Computed values

crystal & space group & method & result \\
\hline
Sc2Rh2In3 & C2/m & DFT (r2SCAN) & resistivity times mean free path along worst axis 24.1 ×10⁻¹⁶ Ω m² \\
Rh$_{3}$IrPt$_{4}$ & I4/mmm & DFT (r2SCAN) & resistivity times mean free path along worst axis 4.37 ×10⁻¹⁶ Ω m² \\
Co$_{6}$ZnAs$_{4}$ & P$\bar{6}$m2 & DFT (r2SCAN) & resistivity times mean free path along worst axis 27.3 ×10⁻¹⁶ Ω m²; spin polarisation of current 64 % \\
Ti$_{6}$Mn$_{5}$Ir & Immm & DFT (r2SCAN) & resistivity times mean free path along worst axis 13.0 ×10⁻¹⁶ Ω m²; spin polarisation of current -22 % \\
PdCu$_{3}$Al$_{4}$ & P4/mmm & DFT (r2SCAN) & resistivity times mean free path along worst axis 25.9 ×10⁻¹⁶ Ω m² \\
LaRh2GaP & P4/nmm & DFT (r2SCAN) & resistivity times mean free path along worst axis 16.8 ×10⁻¹⁶ Ω m² \\
La3Au2N & Cmcm & DFT (r2SCAN) & resistivity times mean free path along worst axis 67.3 ×10⁻¹⁶ Ω m² \\
CrFe$_{3}$ & Immm & DFT (r2SCAN) & resistivity times mean free path along worst axis 13.7 ×10⁻¹⁶ Ω m²; spin polarisation of current -8 % \\
BaRh$_{3}$Si$_{2}$ & P6/mmm & DFT (r2SCAN) & resistivity times mean free path along worst axis 50.1 ×10⁻¹⁶ Ω m² \\
Nb$_{2}$SbO$_{6}$ & C2/c & DFT (r2SCAN) & resistivity times mean free path along worst axis 232 ×10⁻¹⁶ Ω m²; spin polarisation of current 100 % \\
Ce1 In1 Pd2 & P6₃/mmc, #194 & DFT (r2SCAN) & resistivity times mean free path along worst axis 24.7 ×10⁻¹⁶ Ω m² \\
Zr2RhPd5 & Pbam & DFT (r2SCAN) & resistivity times mean free path along worst axis 22.1 ×10⁻¹⁶ Ω m² \\
Ti$_{4}$W$_{2}$Si$_{3}$C$_{3}$ & C2/c & DFT (r2SCAN) & resistivity times mean free path along worst axis 27.2 ×10⁻¹⁶ Ω m² \\
Ti$_{4}$Nb$_{3}$Pd & Pmmm & DFT (r2SCAN) & resistivity times mean free path along worst axis 15.7 ×10⁻¹⁶ Ω m² \\
Cu2MoBr6 & C2/m & r²SCAN+U+rVV10 & resistivity times mean free path along worst axis 114 ×10⁻¹⁶ Ω m²; spin polarisation of current -100 % \\
Ag$_{3}$In$_{3}$Ga$_{8}$ & Immm & DFT (r2SCAN) & resistivity times mean free path along worst axis 16.2 ×10⁻¹⁶ Ω m² \\
LaRhPtP & P4/nmm & DFT (r2SCAN) & resistivity times mean free path along worst axis 24.0 ×10⁻¹⁶ Ω m² \\
YPd & Cmcm & DFT (r2SCAN) & resistivity times mean free path along worst axis 22.5 ×10⁻¹⁶ Ω m² \\
tricobalt tetrasulfide (Co$_{3}$S$_{4}$) & C2/m & DFT (r2SCAN) & resistivity times mean free path along worst axis 100 ×10⁻¹⁶ Ω m² \\
Y$_{4}$GeAs$_{2}$Se & P2/m & DFT (r2SCAN) & resistivity times mean free path along worst axis 91.5 ×10⁻¹⁶ Ω m² \\
Sc$_{4}$In & I4/m & DFT (r2SCAN) & resistivity times mean free path along worst axis 26.7 ×10⁻¹⁶ Ω m²; spin polarisation of current 2 % \\
Sr$_{2}$Ni$_{2}$GeN & Immm & DFT (r2SCAN) & resistivity times mean free path along worst axis 94.6 ×10⁻¹⁶ Ω m²; spin polarisation of current 21 % \\
TbAuAl & Pnma & DFT (r2SCAN) & resistivity times mean free path along worst axis 31.5 ×10⁻¹⁶ Ω m² \\
BiZr4N2S & P-6m2 & DFT (r2SCAN) & resistivity times mean free path along worst axis 25.6 ×10⁻¹⁶ Ω m² \\